(101) face of alpha-cristobalite SiO2 carrying 4.9 hydroxyls per square nanometre as single silanols, N atom (in C2H9N2Si; bonded to 2 C and Si; accepting an H bond from O) of the adsorbed product of the step O-SiH(NMe2)2* + NH3 → O-SiH(NH2)(NMe2)* + HNMe2 (earlier: SiH(NMe2)3 binds at O-H and loses NMe2 as HNMe2), at a coverage of 0.61/nm²
functional: r²SCAN on r²SCAN+rVV10 geometries
remark: the product may have lower forms
ground-state Bader charge of N: -1.54 e
net Bader charge of the core-ionized nitrogen atom, core-hole charge included: -1.32 e
extra electrons in the adsorbate's Bader volumes with the core hole relative to the ground state (overestimate of charge transfer): 0.12

Si on a Hf site at the (101) twin boundary of monoclinic HfO2, most stable site, charge 0, one solute atom per 0.82 nm²
functional: r²SCAN
d_min(Si-O) at the Si solute: 1.67 angstrom
Bader charge of the silicon solute: 3.30 e
Voronoi atomic volume of segregated Si: 7.0 Å3

hydroxylated wurtzite ZnO(0001) surface with 5.6 OH per nm² in bridge sites, surface O atom (bonded to Mo of the adsorbate; 0.6 Å above the adsorbate-free surface's top heavy atom) beside intact adsorbed MoF6, at a coverage of 0.92/nm²
functional: PBEsol ΔSCF on r²SCAN+rVV10 geometries
remark: its lab check passed, but had no case like this; the slab has an unscreened polarization field; partly dissociated, with a bond stretched by over 18%; the slab's own field lowers the top's lines by roughly 0.2 eV against the substrate's; a bond of the surface opens; less sure, as electrons probably drifted into a level that the hole pulls down
O 1s core-level binding energy (CLBE, from the surface's pre-adsorption vacuum level, aligned to one measured peak): 534.41 eV
ΔBE(O 1s) vs. the substrate peak: 0.88 eV

amorphous Al2SiO5 network, one Kr atom, lowest-energy site in one cell, centered 2.42 Å from the nearest atom of the pristine glass, shortest contact Kr–O 2.79 Å
functional: r²SCAN on r²SCAN+rVV10 geometries
remark: not checked against measurements; a learned potential made the glass; bonds of the glass change
incorporation energy E_inc (free-gas reference, negative means bound): 0.86 eV